## vitreous In2O3, reaction In-O + H2S → In-SH + H-O of one molecule with one In-O bond, pristine state, typical 2.1 Å bond, attacked In [5 O], leaving O [4 In, 99°, 106° and 126° to the bond]
r2SCAN+rVV10 results
remark: a learned potential made the glass
Bader atomic charge Q of the attacked indium centre: 1.86 e
QTAIM charge of the leaving O atom: -1.26 e